Simulation summary

1. CO2* → CO* + O* on Al/Co-terminated CoAl(110): RPBE//rev-vdW-DF2 activation barrier from the adsorbed reactant 0.14 eV, energy of the transition state relative to the gas-phase reactant 0.16 eV
2. alpha-quartz SiO2 (space group P3221), Al on Si's site next to C on Si's site, charge 0, spin 1/2, about C1 symmetry, nucleus: O with 2 Si at 1.61 to 1.62 Å, 2.53 Å from the atom with the most spin: HSE06 principal ¹⁷O hyperfine value (smallest in size) -6.77 MHz, principal ¹⁷O hyperfine value (middle in size) -6.97 MHz, principal ¹⁷O hyperfine value (largest in size) -30.7 MHz, core-polarization part of the isotropic ¹⁷O hyperfine coupling 6.12 MHz
3. tetragonal YCo2Si2 (space group I4/mmm, tetragonal): r2SCAN (remark: not checked against measurements) ballistic conductance per area (across the (001) plane) 0.593 ×10¹⁵ S/m², ballistic conductance per area (across the (100) plane) 0.437 ×10¹⁵ S/m², ballistic conductance per area (across the (110) plane) 0.426 ×10¹⁵ S/m², ballistic conductance per area (across the (101) plane) 0.470 ×10¹⁵ S/m², ballistic conductance per area (across the (111) plane) 0.451 ×10¹⁵ S/m², ballistic conductance per area (mean over all planes) 0.502 ×10¹⁵ S/m²
4. pristine RuAl (110) facet, Ta atom (in C8H24N4Ta; bonded to 4 N, and to 2 Ru and 2 Al of the surface) of reacted Ta(NMe2)5 (split into C8H24N4Ta (on Al and Ru), C2H5N (on Al and Ru) and H (on Ru)), surface coverage 1.00 nm⁻²: RPBE ΔSCF on r2SCAN+rVV10 geometries (remark: not checked against measurements; other products may be lower; less sure for a transition metal in a compound) core-level Ta 4f7/2 binding-energy shift (relative to Ta bonded to 5 N in gaseous Ta(NMe2)5, after adding the adsorbate-free surface's work function) -0.70 eV
5. gas-phase dissociative ionization e⁻ + PtHMe3 → PtHMe2 + CH3⁺ + 2 e⁻: CCSD(T)//ωB97X-D3(BJ) (remark: not checked against measurements) thermochemical threshold energy at 0 K 11.69 eV
6. a free-standing (001) film of 5 cation layers cut from non-polar orthorhombic (Pbcn) ZrO2, indexed on a 5.0 × 5.6 × 5.2 Å cell, bare: r2SCAN+rVV10 (remark: the same calculation in HSE06 missed its lab check; the Pbcn crystal isn't quite a minimum; the k-mesh can miss a band edge) ionisation energy (from the bulk band edge, face with the higher vacuum level) 8.08 eV, ionisation energy (from the bulk band edge, face with the lower vacuum level) 6.92 eV
7. polar orthorhombic Hf0.5Zr0.5O2 with Si substituting for 6.25% of the cations, coherently strained (111) film, 0% biaxial, disorder represented by one Hf15Zr15Si2O64 quasirandom cell, single ferroelectric domain, 1-axis long, 3-axis parallel to the fluorite-referenced polarization: r2SCAN+rVV10 (remark: not checked against measurements) piezoelectric constant d33,f of a clamped film (along its normal) -3.95 pm/V
8. Ir(acac)(CO)2 adsorbed on Ir(111) precovered with 6.2 CH3 per nm², 1.61 nm² cell, acac: acetylacetonate: rev-vdW-DF2 (remark: this method missed its lab check on clean surfaces) adsorption energy (negative if bound) -1.70 eV, change in adsorption energy from the clean surface (positive if weaker) 1.28 eV
9. Cu on Ti's site in amorphous TiN, mean over sites: PBEsol on r2SCAN geometries (remark: not checked against measurements; a learned potential made the glass; sites were chosen for an easy hop of the host's atom) binding energy to a neighbouring Ti vacancy (positive if they attract) -0.24 eV
10. Si3Ge:As (P-4m2, [As] = 2.5×10²⁰ cm⁻³, 0.694% of Si sites), ordered alloy, periodic array of neutral dopants, site beside 2 Si and 2 Ge, at the undoped r2SCAN lattice, site symmetry mm2, no spin-orbit coupling: r2SCAN (remark: the same calculation in HSE06 missed its lab check; another form is close in energy, and other methods may prefer it) calculated change in the band gap (undoped host with as many electrons in jellium) 0.000 eV
11. amorphous In-Ga mixed oxide with a molar In-to-Ga ratio of 1:2, O atom (neighbours Ga at 1.91 Å (which has 4 O), In at 2.18 Å (5 O), In at 2.27 Å (6 O), In at 2.42 Å (4 O); 3.4 Å from the defect) at an O vacancy (charge +1; the missing O was bonded to 1 In and 2 Ga; nearest metals In at 2.1 Å, Ga at 2.3 Å, Ga at 2.4 Å, In at 3.1 Å and Ga at 3.5 Å): HSE06 on r2SCAN geometries (remark: not checked against measurements; a learned potential made the glass; this form is never the stable one in HSE06) isotropic ¹⁷O hyperfine coupling -72.4 MHz, principal ¹⁷O hyperfine value (smallest in size) -61.4 MHz, principal ¹⁷O hyperfine value (middle in size) -62.0 MHz, principal ¹⁷O hyperfine value (largest in size) -93.8 MHz
12. amorphous oxide with a metal composition of In:Ga:Zn = 1:4:1, Ga atom (bonded to 4 O; 3.81 Å from the defect) at an O vacancy holding two H (charge +2; as one H on metal and a hydroxyl; the missing O was bonded to 3 Ga; nearest metals Ga at 1.8 Å, Ga at 2.4 Å, Ga at 2.8 Å, Ga at 2.9 Å and Ga at 3.1 Å): LAK on r2SCAN geometries (remark: such values missed their lab check; a learned potential made the glass) quadrupole coupling C_Q of ⁷¹Ga 23.0 MHz
13. pristine Ru(0001), RuO4 adsorbed on a full inhibitor layer of 3-hexyne (bound by hexyne → C6H9* + ½ H2; 3.2 per nm²), less one molecule per cell,, 1.57 nm² surface unit cell: optB88-vdW//r2SCAN+rVV10 (remark: not checked against measurements) molecular adsorption energy (negative if bound) -3.44 eV
14. the reaction Mo((CH3)3CN)2(N(CH3)2)2* + O* → Mo((CH3)3CN)2(CH3NCH2)(N(CH3)2)* + OH* on Mo(110) precovered with 4.6 O per nm², 1.75 nm² cell: harmonic transition-state theory on r2SCAN+rVV10//rev-vdW-DF2 (remark: the same calculation in rev-vdW-DF2 missed its lab check on clean surfaces' barriers; may be too fast, as any rise to the separated fragments isn't counted) log10 of the forward rate constant in s⁻¹ (200 °C, per site at unit coverages) -3.6, log10 of the forward rate constant in s⁻¹ (300 °C, per site at unit coverages) -0.8, log10 of the forward rate constant in s⁻¹ (400 °C, per site at unit coverages) 1.1
15. the gas-phase reaction NbF5 + SiH4 → NbHF4 + SiH3F: PBE0-D3(BJ) (remark: not checked against measurements) activation enthalpy at 298 K (one step, from separated reactants) 72.9 kJ/mol, activation entropy at 298 K and 1 bar (one step, from separated reactants) -134 J/(mol K)
16. aqueous [Fe(C4H3O6)(H2O)3], octahedral, sextet, ligand bound by 1 alcohol O and 2 carboxyl O, protonated at alcohol O; ligand, in any protonation state: L-tartrate: B3LYP-D4/C-PCM with 12 explicit outer waters mean bond length from Fe to the ligand's alcohol O 1.946 Å, mean bond length from Fe to the ligand's carboxyl O 2.034 Å, mean bond length from Fe to water 2.078 Å, number of hydrogen bonds donated to the outer waters 7, number of hydrogen bonds accepted from the outer waters 8
17. an isolated pair of neutral Cd and Os atoms, lowest electronic state found: scalar-relativistic r2SCAN energy of the next electron configuration found above the lowest (1.1 Å apart) 0.26 eV, energy of the next electron configuration found above the lowest (1.2 Å apart) 0.02 eV, energy of the next electron configuration found above the lowest (1.3 Å apart) 0.29 eV, energy of the next electron configuration found above the lowest (1.4 Å apart) 0.24 eV, energy of the next electron configuration found above the lowest (1.5 Å apart) 0.07 eV, energy of the next electron configuration found above the lowest (1.6 Å apart) 0.13 eV
18. α-GaN, (V_{N}–O_{N}) defect complex, charge 0, atom: N with 4 Ga at 1.93 to 1.97 Å, 3.2 Å from the defect: r2SCAN ΔSCF (remark: such values missed their lab check) core-level N 1s binding-energy shift (relative to the perfect crystal) -0.30 eV, initial-state part of the N 1s shift (relative to the perfect crystal) -0.19 eV, final-state (screening) part of the N 1s shift (relative to the perfect crystal) -0.11 eV
19. reaction RhClBr2(g) + e⁻ → RhClBr⁺(g) + Br(g) + 2e⁻: PBE0-D3(BJ)//ωB97X-D3(BJ) (remark: not checked against measurements; a ground state's spin is unsure) thermochemical threshold energy at 0 K 11.47 eV
20. cubic C (space group Fd-3m, cubic), In_{C}, defect charge +1, spin magnetic moment 2 μB: HSE06 (remark: rough, as its spin state depends on the k-points) on-site force constant of In (softest direction) 34.3 eV/Å², on-site force constant of In (intermediate direction) 34.3 eV/Å², on-site force constant of In (stiffest direction) 49.9 eV/Å²
21. wurtzite ZnO, interstitial Mn diffusion, path: the lowest for long-range travel, charge +2: PBEsol (remark: a rival form or path lies close; not checked against measurements) migration volume (positive if pressure raises the barrier) 1.7 Å³
22. surface reaction Al(CH3)2Cl2* + TiCl3* → Ti(CH3)Cl3* + Al(CH3)Cl2* on the Al-terminated γ-TiAl(110) surface: harmonic transition-state theory on optB88-vdW//rev-vdW-DF2 (remark: the same calculation in rev-vdW-DF2 missed its lab check on barriers; the saddle is only one stage's, and another may be higher; DFT didn't follow the whole path; the saddle is mainly another motion than the bond's breaking) log10 of the forward rate constant in s⁻¹ (200 °C, per site at unit coverages) 3.7, log10 of the forward rate constant in s⁻¹ (300 °C, per site at unit coverages) 5.0, log10 of the forward rate constant in s⁻¹ (400 °C, per site at unit coverages) 5.9, log10 of the backward rate constant in s⁻¹ (300 °C, per site at unit coverages) 2.2
23. aqueous conversion of [TiOCl3(OH)]²⁻ (distorted square pyramidal, singlet) to [TiOCl3(OH)(H2O)]²⁻ (octahedral, singlet), H₂O(l) used to balance the equation: LC-ωPBE-D3(BJ)/SMD//B3LYP-D4 with no outer waters (remark: not checked against measurements) standard Gibbs energy change at 25 °C 9.5 kJ/mol
24. PdSi (space group Pnma), Si vacancy: r2SCAN (remark: not checked against measurements) migration volume (along b) 4.2 Å³, Vineyard attempt frequency (along b) 3.6 THz, magnitude of the saddle's imaginary frequency (along b) 4.3 THz